Crystal; Case; Method; Remark; Reaction energy for filling the oxygen vacancy with ½F2 (charge state 0 → +1, Fermi level at the CBM, negative if favorable) [eV]; Reaction energy for filling the oxygen vacancy with ½F2 (charge state +2 → +1, Fermi level at the CBM, negative if favorable) [eV]
one F atom replacing one O atom in amorphous In-Ga-Zn oxide (In:Ga:Zn atomic ratio 4:2:3); where the host O had one 2.08 Å bond to Zn and three bonds to In of 2.11, 2.18 and 2.21 Å; DD-PBE0; "a learned potential made the glass; not checked against measurements; one site in one model"; -4.45; -4.99